First-principles data

r2SCAN+D3(BJ) predicts that monoclinic Cd2Li2Cs2Se3S (C2) has a hole mass (harmonic mean over directions) of 0.709 m_e.